Simulation summary

At the vdW-DF3-opt1 level, orthorhombic Au₃Ag₅Rh (space group Imm2) (remark: doubtful: it includes the strain energy of another functional's geometry) shows an energy of mixing from RhAu8 and RhAg8 in the I4/mmm structure of -42.80 meV/atom.